Simulation summary

- CdAt2 in I-42d: DSH calculated E_g 3.3 eV
- MgZnO2 in P4/mmm, 1 + 1 superlattice: PBEsol VRH shear modulus G 95.88 GPa, Young's modulus (Voigt–Reuss–Hill average) 242.8 GPa, ν (Hill average) 0.266, aggregate compressional wave velocity V_P 7.544 km/s, polycrystalline transverse sound velocity 4.257 km/s, θ_D from elastic constants 664.6 K